Computed values

Within r2SCAN+rVV10, partially Br-substituted Si(110):H (one H per top Si atom, 2.4 H nm⁻² exchanged for Br) (surface area of 1.25 nm² per cell) (remark: from a provisional projection) is found to have a mean ICOHP in the starting surface of the silicon–silicon back bonds that remain intact, surface Si subsequently bonded to 1 added Br of -5.56 eV and an ICOHP_avg,after of retained Si–Si back bonds for surface Si coordinated by 1 added Br of -5.56 eV.